Rh2Si2Se [P2_1/m, #11] / r2SCAN+rVV10 / theoretical band gap 0.0 eV
Mo2B2O9 [C2, #5] / DFT-HSE06 / theoretical band gap 4.6 eV